r²SCAN predicts that interstitial H in amorphous Ga-Zn oxide (Ga:Zn = 2:1) (remark: a learned potential made the glass; not checked against measurements; some of its traps are shallow in r2SCAN, and may ionise in a larger cell) has a standard deviation over sites of the energy as a hydroxyl beside two trapped electrons less that as a hydride (charge -1) of 0.37 eV.
HSE06 (relaxed in HSE06) gives interstitial H in amorphous In-Ga-Zn oxide (In:Ga:Zn = 2:3:1) (remark: a learned potential made the glass; not checked against measurements; some of its traps are shallow in r2SCAN, and may ionise in a larger cell) a standard deviation over sites of the energy as a hydroxyl beside two trapped electrons less that as a hydride (charge -1) of 0.39 eV.
r²SCAN predicts that H_i in a-In-Ga-O (In:Ga = 1:1) (remark: a learned potential made the glass; not checked against measurements; some of its traps are shallow in r2SCAN, and may ionise in a larger cell) has a standard deviation over sites of the energy as a hydroxyl beside two trapped electrons less that as a hydride (charge -1) of 0.35 eV.
DD-PBE0 predicts that H interstitial in low-density amorphous InGaZnO$_4$ (4.75 g/cm³) (remark: a learned potential made the glass; not checked against measurements; some of its traps are shallow in r2SCAN, and may ionise in a larger cell) has a standard deviation over sites of the energy as a hydroxyl beside two trapped electrons less that as a hydride (charge -1) of 0.47 eV.
r²SCAN predicts that H interstitial in amorphous In-Ga-Zn-O (In:Ga:Zn = 5:1:3) (remark: a learned potential made the glass; not checked against measurements; some of its traps are shallow in r2SCAN, and may ionise in a larger cell) has a standard deviation over sites of the energy as a hydroxyl beside two trapped electrons less that as a hydride (charge -1) of 0.33 eV.
HISS gives H interstitial in amorphous In-Ga-Zn-O (In:Ga:Zn = 3:2:1) (remark: a learned potential made the glass; not checked against measurements; some of its traps are shallow in r2SCAN, and may ionise in a larger cell) a standard deviation over sites of the energy as a hydroxyl beside two trapped electrons less that as a hydride (charge -1) of 0.53 eV.
HISS predicts that H_i in a-Ga-Zn-O (Ga:Zn = 1:5) (remark: a learned potential made the glass; not checked against measurements; some of its traps are shallow in r2SCAN, and may ionise in a larger cell) has a standard deviation over sites of the energy as a hydroxyl beside two trapped electrons less that as a hydride (charge -1) of 0.28 eV.
HSE06 gives H interstitial in amorphous In-Ga-Zn-O (In:Ga:Zn = 4:2:3) (remark: a learned potential made the glass; not checked against measurements; some of its traps are shallow in r2SCAN, and may ionise in a larger cell) a standard deviation over sites of the energy as a hydroxyl beside two trapped electrons less that as a hydride (charge -1) of 0.36 eV.
HISS predicts that interstitial H in amorphous In-Ga-Zn oxide (In:Ga:Zn = 1:4:1) (remark: a learned potential made the glass; not checked against measurements; some of its traps are shallow in r2SCAN, and may ionise in a larger cell) has a standard deviation over sites of the energy as a hydroxyl beside two trapped electrons less that as a hydride (charge -1) of 0.59 eV.
DD-PBE0 predicts that H_i in a-In-Zn-O (In:Zn = 1:1) (remark: a learned potential made the glass; not checked against measurements; some of its traps are shallow in r2SCAN, and may ionise in a larger cell) has a standard deviation over sites of the energy as a hydroxyl beside two trapped electrons less that as a hydride (charge -1) of 0.54 eV.
HSE06 predicts that interstitial H in amorphous In-Ga-Zn oxide (In:Ga:Zn = 3:1:1) (remark: a learned potential made the glass; not checked against measurements; some of its traps are shallow in r2SCAN, and may ionise in a larger cell) has a standard deviation over sites of the energy as a hydroxyl beside two trapped electrons less that as a hydride (charge -1) of 0.37 eV.
r²SCAN gives interstitial H in amorphous In-Ga-Zn oxide (In:Ga:Zn = 3:1:2) (remark: a learned potential made the glass; not checked against measurements; some of its traps are shallow in r2SCAN, and may ionise in a larger cell) a standard deviation over sites of the energy as a hydroxyl beside two trapped electrons less that as a hydride (charge -1) of 0.43 eV.
DD-PBE0 predicts that H interstitial in amorphous In-Ga-Zn-O (In:Ga:Zn = 1:1:2) (remark: a learned potential made the glass; not checked against measurements; some of its traps are shallow in r2SCAN, and may ionise in a larger cell) has a standard deviation over sites of the energy as a hydroxyl beside two trapped electrons less that as a hydride (charge -1) of 0.35 eV.
HISS gives interstitial H in non-crystalline In$_2$O$_3$ (remark: a learned potential made the glass; not checked against measurements; some of its traps are shallow in r2SCAN, and may ionise in a larger cell) a standard deviation over sites of the energy as a hydroxyl beside two trapped electrons less that as a hydride (charge -1) of 0.57 eV.
HISS gives H interstitial in amorphous In-Ga-Zn-O (In:Ga:Zn = 1:3:2) (remark: a learned potential made the glass; not checked against measurements; some of its traps are shallow in r2SCAN, and may ionise in a larger cell) a standard deviation over sites of the energy as a hydroxyl beside two trapped electrons less that as a hydride (charge -1) of 0.43 eV.
HSE06 predicts that H interstitial in amorphous In-Ga-Zn-O (In:Ga:Zn = 10:1:1) (remark: a learned potential made the glass; not checked against measurements; some of its traps are shallow in r2SCAN, and may ionise in a larger cell) has a standard deviation over sites of the energy as a hydroxyl beside two trapped electrons less that as a hydride (charge -1) of 0.36 eV.